[DD-PBE0 on HSE06 geometries] wurtzite gallium mononitride (P63mc), Sn_Ga–Mn_Ga center, charge 0, spin 5/2, about C1 symmetry, nucleus: Ga with 4 N at 1.90 to 1.98 Å, 3.23 Å from the atom with the most spin, the lower in isotropic coupling's size of 2 such (remark: the isotropic part lacks core polarization): A_iso(⁶⁹Ga) = 9.61 MHz, axial hyperfine coupling constant b of ⁶⁹Ga (with A∥ = a + 2b) = 0.67 MHz
[PBEsol on HSE06 geometries] beta-Ga2O3 (C2/m), Ca on Ga's site next to Zn on Ga's site, charge -1, spin 1/2, on the Ga site with 4 O at a mean 1.84 Å and the Ga site with 6 O at a mean 2.00 Å, about C1 symmetry, nucleus: Ga with 4 O at 1.83 to 1.87 Å, 3.43 Å from the atom with the most spin (remark: the isotropic part lacks core polarization): A_iso(⁶⁹Ga) = -18.9 MHz, axial hyperfine coupling constant b of ⁶⁹Ga (with A∥ = a + 2b) = 0.60 MHz